Calculated properties

Q: What does HISS give for an H-decorated O vacancy near the Al₂O₃ interface on the In-terminated InAs(001) surface (0.4 Å into the amorphous Al2O3 from interface 1, the upper cation-terminated (001) face of InAs against Al2O3) (remark: one site in one model; one charge is only metastable; the same calculation in HSE06 missed its lab check)?
A: The thermodynamic charge transition level ε(0/-1) referenced to the InAs valence band maximum is 1.27 eV.

Q: What does HISS give for interstitial H near the HfO₂/InAs(001) interface, the InAs being In-terminated (1.8 Å into the InAs from interface 1, the upper cation-terminated (001) face of InAs against HfO2, bonded to 1 O at charge +1, bonded to 1 In at charge -1) (remark: one site in one model; a metastable level in HSE06; the same calculation in HSE06 missed its lab check)?
A: The thermodynamic charge transition level ε(0/-1) referenced to the InAs valence band maximum is 0.43 eV.